Computed values

GGA-PBEsol run on ordered InP₀.₅Sb₀.₅ (R3m) finished: V/N = 29.9 Å³ per atom
r2SCAN+D3(BJ) run on gallium monoselenide, 2D slab, bilayer, 0° twist, Se atop Se finished: calculated E_g (direct) = 2.212 eV